First-principles data

InGaZnO4 (P2/m), W on In's site next to a vacancy of Ga, Ga and Zn ordered in rows, charge +1, spin 1/2, on the In site with 6 O at a mean 2.19 Å, about C1 symmetry, nucleus: O with 2 Ga at 1.88 to 1.91 Å and 1 Zn at 2.00 Å, 2.59 Å from the atom with the most spin by HSE06 (remark: not fully relaxed) => smallest-magnitude principal value of the ¹⁷O hyperfine tensor -0.15 MHz, ¹⁷O principal hyperfine coupling constant (middle by magnitude) -0.42 MHz, ¹⁷O A-tensor eigenvalue of largest magnitude -20.7 MHz, core correction A$_{1c}$ to the ¹⁷O Fermi-contact hyperfine coupling 5.24 MHz